DFT results

Al4Au4BaZr (P4mm)
functional: DFT-LDA
computed energy gap: 0.00 eV

FPW (P-6m2)
functional: GGA-PBEsol
computed energy gap: 0.00 eV